Computed values

r²SCAN with HSE06 band edges run on Li2O2 (C2/m), Li vacancy (remark: further charges may be stable) finished: ZPL (e⁻ capture at q = 0) = 2.85 eV, dFC (electron capture, initial charge state 0) = 1.32 eV, avg. phonon energy (e⁻ capture at q = 0) = 100 meV, Huang–Rhys factor S (lower bound, electron capture, q = 0) = 13.3, classical NMP barrier (e⁻ capture, initial charge state 0) = 0.44 eV, free-to-bound emission peak (radiative electron capture, initial q = 0) = 1.52 eV
DD-RSH-CAM run on Ge4Se3S (P-1), Hf replacing Ge (HfGe), site 2i at 0.24 0.62 0.62 (remark: further charges may be stable) finished: ZPL position for hole capture by a center of charge +1 = 0.78 eV, reorganisation energy λ for hole capture by a centre of charge +1 = 0.16 eV, ⟨ħω⟩ (h⁺ capture, initial q = +1) = 29 meV, classical hole capture barrier (q = +1) = 0.60 eV, emission maximum assuming radiative hole capture by a center of charge +1 = 0.62 eV, FWHM at room temperature of the luminescence from hole capture by a centre of charge +1 = 0.22 eV
r²SCAN with HSE06 band edges run on Mg3Al14O24 (Cm), Be replacing Al (BeAl), site 2a at 0.67 0 0.67 (remark: further charges may be stable) finished: ZPL (e⁻ capture at q = 0) = 4.49 eV, dFC (electron capture, initial charge state 0) = 1.54 eV, avg. phonon energy (e⁻ capture at q = 0) = 78 meV, Huang–Rhys factor S (lower bound, electron capture, q = 0) = 19.8, classical NMP barrier (e⁻ capture, initial charge state 0) = 1.40 eV, free-to-bound emission peak (radiative electron capture, initial q = 0) = 2.94 eV
r²SCAN with HSE06 band edges run on pseudowollastonite-type SrSiO3, interstitial O (O_i) finished: ZPL (e⁻ capture at q = -1) = 3.29 eV, dFC (electron capture, initial charge state -1) = 2.84 eV, avg. phonon energy (e⁻ capture at q = -1) = 58 meV, Huang–Rhys factor S (lower bound, electron capture, q = -1) = 48.9, classical NMP barrier (e⁻ capture, initial charge state -1) = 0.02 eV
r²SCAN+rVV10 with HSE06 band edges run on Si2SeS3 (Cm), Al replacing Si (AlSi) (remark: further charges may be stable) finished: ZPL (e⁻ capture at q = 0) = 2.25 eV, dFC (electron capture, initial charge state 0) = 0.34 eV, avg. phonon energy (e⁻ capture at q = 0) = 50 meV, Huang–Rhys factor S (lower bound, electron capture, q = 0) = 6.8, classical NMP barrier (e⁻ capture, initial charge state 0) = 2.71 eV, free-to-bound emission peak (radiative electron capture, initial q = 0) = 1.91 eV
r²SCAN+rVV10 with HSE06 band edges run on CaGa2Se4 (I422), N on Se's site finished: ZPL (e⁻ capture at q = 0) = 1.97 eV, dFC (electron capture, initial charge state 0) = 0.57 eV, avg. phonon energy (e⁻ capture at q = 0) = 19 meV, Huang–Rhys factor S (lower bound, electron capture, q = 0) = 30.9, classical NMP barrier (e⁻ capture, initial charge state 0) = 0.85 eV, free-to-bound emission peak (radiative electron capture, initial q = 0) = 1.40 eV
HSE run on wakefieldite (YVO4), Cl replacing O (Cl_O) (remark: further charges may be stable) finished: ZPL position for hole capture by a center of charge 0 = 2.90 eV, reorganisation energy λ for hole capture by a centre of charge 0 = 1.09 eV, ⟨ħω⟩ (h⁺ capture, initial q = 0) = 80 meV, lower limit of the Huang-Rhys parameter for hole capture at q = 0 = 13.5, classical hole capture barrier (q = 0) = 0.76 eV, emission maximum assuming radiative hole capture by a center of charge 0 = 1.82 eV
r²SCAN+rVV10 with HSE06 band edges run on Sr4BiI5 (C2/m), I vacancy defect (VI), site 4i at 0.33 0 0.65 finished: ZPL position for hole capture by a center of charge 0 = 1.08 eV, reorganisation energy λ for hole capture by a centre of charge 0 = 0.64 eV, ⟨ħω⟩ (h⁺ capture, initial q = 0) = 11 meV, lower limit of the Huang-Rhys parameter for hole capture at q = 0 = 56.1, classical hole capture barrier (q = 0) = 0.07 eV, emission maximum assuming radiative hole capture by a center of charge 0 = 0.44 eV
r²SCAN with HSE06 band edges run on orthorhombic Sr2ScGaO5, antisite Ga on the Sc sublattice (GaSc) finished: ZPL (e⁻ capture at q = +1) = 3.89 eV, dFC (electron capture, initial charge state +1) = 1.25 eV, avg. phonon energy (e⁻ capture at q = +1) = 55 meV, Huang–Rhys factor S (lower bound, electron capture, q = +1) = 22.6, classical NMP barrier (e⁻ capture, initial charge state +1) = 1.39 eV, free-to-bound emission peak (radiative electron capture, initial q = +1) = 2.64 eV
r²SCAN+rVV10 with HSE06 band edges run on BiI3 (P-31m), Se replacing I (SeI) finished: ZPL (e⁻ capture at q = 0) = 1.77 eV, dFC (electron capture, initial charge state 0) = 0.53 eV, avg. phonon energy (e⁻ capture at q = 0) = 15 meV, Huang–Rhys factor S (lower bound, electron capture, q = 0) = 34.8, classical NMP barrier (e⁻ capture, initial charge state 0) = 0.72 eV, free-to-bound emission peak (radiative electron capture, initial q = 0) = 1.24 eV
HSE run on ferroelectric LiTaO3 (R3c), O vacancy (remark: further charges may be stable) finished: ZPL position for hole capture by a center of charge +1 = 4.34 eV, reorganisation energy λ for hole capture by a centre of charge +1 = 1.22 eV, ⟨ħω⟩ (h⁺ capture, initial q = +1) = 59 meV, lower limit of the Huang-Rhys parameter for hole capture at q = +1 = 20.5, classical hole capture barrier (q = +1) = 2.01 eV, emission maximum assuming radiative hole capture by a center of charge +1 = 3.13 eV
r²SCAN with HSE06 band edges run on SrLaInO4 (Pca21), La vacancy defect (VLa) finished: ZPL (e⁻ capture at q = -2) = 3.00 eV, dFC (electron capture, initial charge state -2) = 1.19 eV, avg. phonon energy (e⁻ capture at q = -2) = 47 meV, Huang–Rhys factor S (lower bound, electron capture, q = -2) = 25.4, classical NMP barrier (e⁻ capture, initial charge state -2) = 0.69 eV, free-to-bound emission peak (radiative electron capture, initial q = -2) = 1.81 eV